Calculated properties

r2SCAN+rVV10 predicts that MoW3O8F8 (Imm2) has a mixing enthalpy with respect to Cmcm WO2F2 and Cmcm MoO2F2 of 3.510 meV per atom.